DFT results

optB88-vdW//rev-vdW-DF2 predicts that HF* → F* + H* on Mo(110) (remark: not checked against measurements) has a reaction energy (each species adsorbed separately) of -1.73 eV.
RPBE//rev-vdW-DF2 gives Ir(cyclo-CCHCHCHCH)(CO)2* → Ir(CO)2* + cyclo-CCHCHCHCH* on Ir(111) (remark: this method puts whole depositions too far uphill) a reaction energy (each species adsorbed separately) of 0.53 eV.
r2SCAN+rVV10//rev-vdW-DF2 predicts that the reaction Rh(MeCp)(chd)* + O* → Rh(MeCp)* + cyclo[CH(O)CHCH2CH2CHCH]* on Rh(211) (chd: 1,3-cyclohexadiene) (remark: this method puts whole depositions too far uphill; the slab's lower magnetic state isn't used) has a reaction energy (each species adsorbed separately) of -0.85 eV.
r2SCAN+rVV10 gives the reaction [C5H7O2]* + Mo(MeCp)(CO)2(NO) → [C5H7O2]Mo(MeCp)(CO)(NO)* + CO (Mo(MeCp)(CO)2(NO) = dicarbonyl(methylcyclopentadienyl)(nitrosyl)molybdenum) at a full inhibitor layer of acetylacetone (enol) (bound by Hacac + NH2* → C5H7O2* + NH3; 3.4 per nm²) on amorphous Si3N4 with surface densities of 4.3 NH2 and 4.3 NH per nm² (1.16 nm² cell) (remark: not checked against measurements; its edge-sharing tetrahedra may be unusually reactive; one patch of a glass that a learned potential made; the slab has a lower form) a reaction energy (from the separated reactants to the adsorbed products) of 0.49 eV and a reaction energy (from the separated reactants to the separated products) of 0.64 eV.
r2SCAN+rVV10 predicts that the reaction Cl* + H* → HCl(g) (recombinative desorption) with one atom from each of two neighbouring top atoms that aren't dimerised (SiH-Cl and SiH-H) on otherwise H-terminated Si(001)-2×1 with +3.0% in-plane strain (2.51 nm² cell) (remark: not checked against measurements) has a reaction energy (to the separated products) of 1.01 eV, a reaction energy (to the adsorbed products, before desorption) of 0.88 eV and a desorption energy of the gaseous product of 0.13 eV.
rev-vdW-DF2//r2SCAN+rVV10 gives the etch step *OH + *OH → *O + H2O(g) (H2O forming from OH and a neighbouring OH; once the site has reacted with 2 HF) on clean SrO-terminated (001) surface of tetragonal SrTiO3 (1.21 nm² cell) (remark: not checked against measurements; the initial surface may have a lower form) a reaction energy (to the separated products) of 1.84 eV and a reaction energy (to the adsorbed products, before desorption) of 0.85 eV.
r2SCAN+rVV10//rev-vdW-DF2 predicts that the formation of CO* and OH* from COOH* on (021)-oriented C49-TiSi2 with silicon termination (axis convention a < c < b) (remark: not checked against measurements) has a reaction energy (each species adsorbed separately) of -0.77 eV.
rev-vdW-DF2 gives the reaction cyclo[C(CH2CH3)(SiI)CHCHCHCH]* → (EtCp)* + SiI* on Si-terminated IrSi(011) (axes b < a < c) (remark: not checked against measurements; an adsorbate has partly split) a reaction energy (each species adsorbed separately) of 0.22 eV.
r2SCAN+rVV10//rev-vdW-DF2 predicts that the dissociation of adsorbed C2H4 into adsorbed CH2CH and H on Al(CH3)-precovered Al/Ni-terminated NiAl(110) (6.4 Al(CH3)/nm²) (0.94 nm² cell) (remark: not checked against measurements; the layer rearranges into a higher form than its reference, and a lower one may exist) has a reaction energy (each species adsorbed separately) of 0.47 eV.
r2SCAN+rVV10 predicts that the etch step *Co + *Br → CoBr(g) (the Co is an adatom, and takes Br from the terrace) on Co(0001) with a terrace Br coverage of 1.2 nm⁻² (0.84 nm² cell) (remark: not checked against measurements; the product is barely a minimum) has a reaction energy (to the adsorbed products, before desorption) of 0.12 eV.
RPBE//r2SCAN+rVV10 predicts that the reaction CH3* + H* → CH4(g) (recombinative desorption) at two neighbouring top atoms (Si-CH3 and Ge-H) on otherwise H-covered Si(111) (1.15 nm² cell) (remark: not checked against measurements; a state with two lone dangling bonds may have a lower, spin-polarized form) has a reaction energy (to the separated products) of 1.39 eV, a reaction energy (to the adsorbed products, before desorption) of 1.44 eV and a desorption energy of the gaseous product of -0.05 eV.
HSE06-D3(BJ)//r2SCAN+rVV10 predicts that the reaction O-H* + Ru(tmm)(CO)3 → O-Ru(CO)3(tmm·H)* (Ru(tmm)(CO)3 = tricarbonyl(trimethylenemethane)ruthenium) at a full inhibitor layer of aniline (bound by aniline + OH* → C6H6N* + H2O; 2.7 per nm²) on amorphous TiO2 with 4.1 OH/nm² (1.46 nm² cell) (remark: not checked against measurements; one patch of a glass that a learned potential made; other bonds change too) has a reaction energy (from the separated reactants to the adsorbed products) of -1.30 eV.
rev-vdW-DF2//r2SCAN+rVV10 predicts that the reaction Ru(chd)(CO)3 → Ru(chd)(CO)2* + CO* (Ru(chd)(CO)3 = tricarbonyl(1,3-cyclohexadiene)ruthenium) on pristine W(110) (1.13 nm² cell) (remark: not checked against measurements) has a reaction energy (from the separated reactants to the adsorbed products) of -5.21 eV.
rev-vdW-DF2 gives the surface reaction N2H4* + O* ⟶ NH2NH* + OH* on the Ru(0001) slab (remark: not checked against measurements) a reaction energy (each species adsorbed separately) of -0.01 eV.
rev-vdW-DF2 gives the reaction MoCp2* + H* → Mo(Cp)* + CpH* on Si-terminated Mo3Si(110) (remark: this method puts whole depositions too far uphill) a reaction energy (each species adsorbed separately) of -1.48 eV.
rev-vdW-DF2 gives Cl loss from MoOCl4* to give MoOCl3* and Cl* on the Si-terminated (112) facet of tetragonal-phase MoSi2 already carrying 12.1 O adatoms per nm² (1.24 nm² cell) (remark: this method puts whole depositions too far uphill; the surface itself rearranges; an adsorbed state may be short-lived; it may split as it lands; the layer has a lower arrangement that the search missed; may include a further rebuilding of the surface; the products may have a lower form, or attract) a reaction energy (each species adsorbed separately) of 0.46 eV.